Calculated properties

Within TPSS, hexagonal zirconium monoxide in P-62m is found to have a density of states within about 0.2 eV of the Fermi level of 0.041 states/eV per atom.

RhLiZnGa in Pm (+0.75% uniaxial strain along [001]) was studied in MVS, where its density of states within about 0.2 eV of the Fermi level equals 0.268 states/eV per atom.